First-principles data

Task: estimate the r2SCAN+rVV10 result for CsFeCl4 (I4_1/a, tetragonal).
Answer: heat of formation -1.6 eV per atom

Task: estimate the HSE06 result for Eu2CrTaO6 (Fm-3m).
Answer: heat of formation -3.0 eV per atom